Q: What does r²SCAN+rVV10 give for a single Cu adatom on the Al(111) surface (remark: this method missed its lab check on metal adatoms)?
A: The adatom adsorption energy, E_ads = E(slab+atom) − E(slab) − E(atom) is -3.078 eV.